First-principles data

| formula | system | theory | remark | result |
|---|---|---|---|---|
| aqueous cleavage of the Ti-N bond of Ti(OOH)(OH)2-NHTi(OH)3 (a cluster model of titanium nitride in peroxide) by H2O2 (keeping its O-O bond) | microsolvated by 3 extra waters, 1 mol/L etchant, metal binds the entering ligand first | PBE0-D3(BJ)/SMD//B3LYP-D4 | this method missed its lab check; includes the metal's uptake of water; the metal may hold too few waters; forms with a further bridge, which can be much lower, were left out | reactant-complex free energy at 25 °C, referenced to the free reactants 9.3 kJ/mol; activation free energy from the separated reactants to the first transition state (Ti–O bond formation) at 25 °C 39.2 kJ/mol; Gibbs free energy at 25 °C of intermediate Int1 (after the metal binds a new ligand other than water, before bond cleavage) referenced to the infinitely separated reactants 5.7 kJ/mol; G_rel of intermediate 2 after coordination of a new non-water ligand to the metal and before bond cleavage (25 °C, reference: separated reactants) -17.8 kJ/mol; Gibbs free energy change at 25 °C from the isolated reactants to the third transition state (transfer of hydrogen) -8.0 kJ/mol; ΔG of INT3 vs. separated reactants (bond intact, new ligand other than H2O on the metal, 25 °C) -44.1 kJ/mol |
| Si-N cleavage by F⁻(aq) + NH4⁺(aq) in Si(NH2)(OH)2-NHSiH3 (SiN cluster model) | reactants plus 3 explicit H2O, preformed etchant complex conc. 1 M, associative mechanism | ωB97M-V/C-PCM//B3LYP-D4 | this method missed its lab check | reactant-complex free energy at 25 °C, referenced to the free reactants 26.4 kJ/mol; activation free energy from the separated reactants to the first transition state (Si–F bond formation) at 25 °C 43.5 kJ/mol; relative Gibbs energy of intermediate 1 (adduct, 25 °C, separated reactants = 0) 21.6 kJ/mol; free energy of the hydrogen-transfer transition state TS2 with respect to the isolated reactants at 25 °C 44.7 kJ/mol; G(INT2, adduct) − G(separated reactants) at 25 °C 13.3 kJ/mol; ΔG(isolated reactants → TS3) at 25 °C with Si-N bond breaking and H transfer in TS3 20.6 kJ/mol |
| wet-etch cleavage of the Si–P bond of SiH2(OH)–PH2 (Si:P cluster model) by NH2O⁻(aq) | 1 M etchant, 3 more waters treated explicitly, associative channel | DLPNO-CCSD(T)/CBS//B3LYP-D4 plus ωB97M-V/SMD solvation | this method missed its lab check | reactant-complex free energy at 25 °C, referenced to the free reactants -21.4 kJ/mol; activation free energy from the separated reactants to the first transition state (Si–O bond formation) at 25 °C 16.4 kJ/mol; relative Gibbs energy of intermediate 1 (adduct, 25 °C, separated reactants = 0) -14.5 kJ/mol; Gibbs free energy change ΔG on going from the separated reactants to the second TS (Si–P scission) at 25 °C -3.9 kJ/mol; ΔG of the second intermediate vs. separated reactants (bond broken, new group bound to the center, 25 °C) -22.4 kJ/mol; Gibbs free energy change at 25 °C from the isolated reactants to the third transition state (transfer of hydrogen) -18.6 kJ/mol |
| hydrolytic cleavage of the gallium–nitrogen bond of the GaN model compound GaF2(H2O)-NHGa(OH)2(H2O) by H3O⁺ in aqueous acid | 1 M etchant, +3 explicit H2O, hydrolytic cleavage | PBE0-D3(BJ)/SMD//B3LYP-D4 | this method missed its lab check; includes the metal's uptake of water; the metal may hold too few waters; forms with a further bridge, which can be much lower, were left out | reactant-complex free energy at 25 °C, referenced to the free reactants -10.7 kJ/mol; Gibbs energy of the transition state relative to the separated reactants (Ga-N breaking and H transfer, 25 °C) 57.3 kJ/mol; product-complex free energy at 25 °C, referenced to the free reactants -40.0 kJ/mol |
| the aqueous cleavage of the Si-O bond of Si(CH3)2(OH)-OH (a cluster model of a low-k organosilicate) by water (helped by H3PO4) | 3 further explicit waters, etchant at 1 mol/L, direct path with no adduct | ωB97M-V/C-PCM//B3LYP-D4 | this method missed its lab check | reactant-complex free energy at 25 °C, referenced to the free reactants 3.7 kJ/mol; ΔGTS (relative to separated reactants, Si-O formation, Si-O cleavage, H transfer, T = 25 °C) 86.3 kJ/mol; product-complex free energy at 25 °C, referenced to the free reactants 11.1 kJ/mol |
| the aqueous cleavage of the Ti-N bond of Ti(OOH)(OH)2-NHTi(OH)3 (a cluster model of titanium nitride in peroxide) by HCl | 3 further explicit waters, etchant at 1 mol/L, its parts already together, a path on which the metal first binds the new group | r2SCAN-D4/SMD//B3LYP-D4 | this method missed its lab check; includes the metal's uptake of water; the metal may hold too few waters; forms with a further bridge, which can be much lower, were left out | reactant-complex free energy at 25 °C, referenced to the free reactants -47.9 kJ/mol; activation free energy from the separated reactants to the first transition state (Ti–Cl bond formation) at 25 °C -15.5 kJ/mol; product-complex free energy at 25 °C, referenced to the free reactants -115.0 kJ/mol |
| oxidation of the Ge–Si bond in the SiGe cluster model GeH(SiH3)(OH)-SiH3 by ClO⁻ in water | 3 more waters included explicitly, 1 mol dm⁻³ etchant, oxidation proceeds stepwise | LC-ωPBE-D3(BJ)/SMD//B3LYP-D4 | this method missed its lab check | reactant-complex free energy at 25 °C, referenced to the free reactants 22.9 kJ/mol; activation free energy from the separated reactants to the first transition state (Si–O bond formation) at 25 °C 46.2 kJ/mol; intermediate Gibbs free energy w.r.t. reactants at infinite separation (unbroken bond, 25 °C) 44.0 kJ/mol; Gibbs energy of the second transition state relative to the separated reactants (Ge-O forms, Ge-Si breaks and O-Cl breaks, 25 °C) 66.3 kJ/mol; product-complex free energy at 25 °C, referenced to the free reactants -400.8 kJ/mol |
| Si-C bond-breaking step in wet etching of low-k OSG (modeled by the Si(OH)F2-CH3 cluster) by HF plus H3O⁺ in water | reactants plus 3 explicit H2O, preformed etchant complex conc. 1 M, associative mechanism | LC-ωPBE-D3(BJ)/SMD//B3LYP-D4 | this method missed its lab check | reactant-complex free energy at 25 °C, referenced to the free reactants 27.6 kJ/mol; activation free energy ΔG‡ from the isolated reactants to TS1 at 25 °C (H transfer with formation of the Si-F bond) 54.5 kJ/mol; Gibbs energy of the addition intermediate at 25 °C measured from the isolated reactants 48.0 kJ/mol; ΔG(TS2) relative to separated reactants at 25 °C, Si–O forms, Si–C breaks and H transfers 153.3 kJ/mol; product-complex free energy at 25 °C, referenced to the free reactants -53.8 kJ/mol |
| reaction Si(OSiH3)(OH)2-OH + HF + H3PO4 (aq, Si-O cleavage, SiO2 cluster model) | reactants plus 3 explicit H2O, preformed etchant complex conc. 1 M, associative mechanism | LC-ωPBE-D3(BJ)/SMD//B3LYP-D4 | this method missed its lab check | reactant-complex free energy at 25 °C, referenced to the free reactants 23.9 kJ/mol; activation free energy ΔG‡ from the isolated reactants to TS1 at 25 °C (H transfer with formation of the Si-F bond) 58.2 kJ/mol; relative Gibbs energy of intermediate 1 (adduct, 25 °C, separated reactants = 0) 32.6 kJ/mol; free energy of the hydrogen-transfer transition state TS2 with respect to the isolated reactants at 25 °C 36.0 kJ/mol; G(INT2, adduct) − G(separated reactants) at 25 °C 36.1 kJ/mol; ΔG(TS3, Si–O cleavage) vs. separated reactants at 25 °C 51.4 kJ/mol |
| SiH(OSiH3)(SiH3)-SiH3 as a cluster model of native oxide on Si, Si-Si bond oxidized by H2O2(aq) with HCl(aq) | extra explicit H2O: 3, etchant: 1 M and preassociated, oxidation: single-step | r2SCAN-D4/SMD//B3LYP-D4 | this method missed its lab check | reactant-complex free energy at 25 °C, referenced to the free reactants 30.6 kJ/mol; transition-state Gibbs free energy relative to separated reactants, formation of 2 Si-O bonds with Si-Si and O-O cleavage and 2 H transfers at 25 °C 80.8 kJ/mol; product-complex free energy at 25 °C, referenced to the free reactants -488.3 kJ/mol |
| the aqueous oxidation of the Si-H bond of SiH3-H by H2O2 with HCl | 3 further explicit waters, etchant at 1 mol/L, its parts already together, one-step oxidation | LC-ωPBE-D3(BJ)/SMD//B3LYP-D4 | this method missed its lab check | reactant-complex free energy at 25 °C, referenced to the free reactants 27.6 kJ/mol; Gibbs energy of the transition state relative to the separated reactants (Si-O forms, H-O forms, Si-H breaks, O-O breaks and H transfer, 25 °C) 166.2 kJ/mol; product-complex free energy at 25 °C, referenced to the free reactants -412.5 kJ/mol |
| Ge-H bond cleavage of cluster GeH2(SiH3)-H (SiGe model) by HF2⁻(aq) with NH4⁺(aq) | 1 M pre-complexed etchant, +3 explicit H2O, direct reaction, no adduct formed | LC-ωPBE-D3(BJ)/SMD//B3LYP-D4 | this method missed its lab check | reactant-complex free energy at 25 °C, referenced to the free reactants 26.4 kJ/mol; G(TS) − ΣG(isolated reactants) at 25 °C for Ge–F formation and Ge–H scission with H transfer 135.4 kJ/mol; product-complex free energy at 25 °C, referenced to the free reactants 24.9 kJ/mol |